{"formula": "alpha-arsenic(II) sulfide", "case": "shear strain of +1.8% between the [010] and [001] directions", "xc": "DFT-LDA", "calculated minimum direct band gap [eV]": 1.676}
{"formula": "Ba₃CrMnO₆", "sg": "No. 167", "xc": "PBE+U", "magnetic moment per atom [μB/atom]": 0.64}